DFT (PBEsol) run on LuAuS2 (P63/mmc), temperature: 300 finished: phonon contribution to the thermal conductivity along c at room temperature (Peierls–Boltzmann equation, GGA-PBEsol) = 2.41 W/m-K
r2SCAN meta-GGA run on Sc3Tc (P63/mmc), (10-11)-oriented surface (remark: perhaps lowered by a distortion) finished: surface energy σ = 1.20 J/m^2